{"compound": "bulk ZnO (P63mc) in which hydrogen occupies 2.78% of the oxygen positions (impurity density 1.2×10²¹ cm⁻³)", "system": "periodic array of neutral dopants, at the undoped r2SCAN lattice, site symmetry 3m, no spin-orbit coupling", "method": "HSE06 on r²SCAN geometries", "remark": "not checked against measurements; another form is close in energy, and other methods may prefer it", "no. of mobile electrons per dopant atom": 1}